First-principles data

rhodium aluminide (space group #221), random distribution of Cu on the Al sublattice, 11.8 per 100 lattice sites, or 24% of the Al sites; PBEsol; closest Cu···Cu contact: 2.89 Å; minimum Cu–Al nearest-neighbor distance: 2.90 Å; minimum Cu–Rh nearest-neighbor distance: 2.52 Å; closest Al···Al contact: 2.91 Å; minimum Al–Rh nearest-neighbor distance: 2.49 Å; closest Rh···Rh contact: 2.91 Å
Ta2N (space group P-3m1), randomly placed Cu atoms on Ta sites, 3.0 per 100 lattice sites, or 5% of the Ta sites; PBEsol; closest Cu···Cu contact: 2.45 Å; minimum Cu–N nearest-neighbor distance: 2.39 Å; minimum Cu–Ta nearest-neighbor distance: 2.59 Å; closest N···N contact: 2.98 Å; minimum N–Ta nearest-neighbor distance: 2.06 Å; closest Ta···Ta contact: 2.89 Å
copper dialuminide (space group #140), anti-site disordering, long-range order parameter 0.51, where 1 is ordered and 0 random; PBEsol (remark: the lattice partly rebuilt itself on relaxing; a cell changed shape, which a film might not allow); closest Cu···Cu contact: 2.34 Å; minimum Cu–Al nearest-neighbor distance: 2.34 Å; closest Al···Al contact: 2.51 Å
ruthenium monoaluminide (space group #221), random distribution of Cu on the Ru sublattice, 11.8 per 100 lattice sites, or 24% of the Ru sites; PBEsol; closest Cu···Cu contact: 2.90 Å; minimum Cu–Ru nearest-neighbor distance: 2.80 Å; minimum Cu–Al nearest-neighbor distance: 2.50 Å; closest Ru···Ru contact: 2.92 Å; minimum Ru–Al nearest-neighbor distance: 2.45 Å; closest Al···Al contact: 2.78 Å